Computed values

When α-BeSO4 (+1.2% biaxial strain in the (001) plane) is calculated with DFT (LDA), the electron effective mass m* is 0.61 mₑ.